DFT results

r2SCAN predicts that LiWCl6 [R3] has a Bader charge on Cl of -0.54 e.